Q: What does HSE06@PBE give for Ga2AlPAs2 (Cm)?
A: The theoretical Eg is 2.08 eV.

Task: estimate the PBE0@PBE result for CaNb2O6 (calcium metaniobate) (Pbcn) ((001) in-plane biaxial strain of -0.75%).
Answer: theoretical Eg 6.40 eV

Task: estimate the r²SCAN+D3(BJ) result for marcasite-type copper diselenide.
Answer: theoretical Eg 0.00 eV
Experimentally, CuSe2 (phase not stated) has a band gap of 0 eV (a metal, no gap).

Q: What does GW (G₀W₀@PBEsol) give for Cu2InAlO4 (P2/m)?
A: The theoretical Eg is 2.25 eV.

Q: What does PBE0 give for Bi2Te3 (bismuth telluride) (R-3m)?
A: The theoretical Eg is 1.06 eV.
In experiments on it, the band gap is 0.15 eV (0 K).

Q: What does revTPSS give for MnPtAs (P42/mmc) (on the lattice of MnPtSb)?
A: The theoretical Eg is 0.00 eV.

Task: estimate the HSEsol result for Ga2NBr (P3m1).
Answer: theoretical Eg 0.31 eV

Q: What does rev-vdW-DF2 give for Ta4WN5 (tantalum tungsten nitride) (P-6m2) (+2% axial strain in the [0001] direction)?
A: The theoretical Eg is 0.00 eV.

Q: What does PBE give for CoPt2Ni intermetallic (Cmmm) (under biaxial strain of +2% in the (010) plane, other dimensions fixed)?
A: The theoretical Eg is 0.00 eV.

Task: estimate the PBE+D3(BJ) result for V2WMoS8 (Pmm2) (-0.8% biaxial strain in the (010) plane).
Answer: theoretical Eg 0.00 eV

Task: estimate the PBEsol result for TiSiC2 (P63mc) (+3.38% shear strain between [1-100] and [0001]).
Answer: theoretical Eg 0.97 eV

Task: estimate the rev-vdW-DF2 result for TiMo3Se4Te4 (Pm) (under biaxial strain of +2.4% in the (001) plane, other dimensions fixed).
Answer: theoretical Eg 0.00 eV